SiF2I adsorbed on Ti5Si3(0001) exposing both Si and Ti atoms by rev-vdW-DF2 (remark: the program warned about an electronic state; some starts fell apart, so it may be short-lived) -> shortest bond from adsorbate F to surface Ti 2.47 Å, shortest bond from adsorbate Si to surface Ti 2.59 Å, shortest bond from adsorbate I to surface Ti 3.01 Å, longest F-Si bond length within the adsorbate 1.66 Å, Si-I bond length within the adsorbate 2.55 Å